Computed values

- AgGaScY in No. 216: r2SCAN heat of formation -0.5 eV atom⁻¹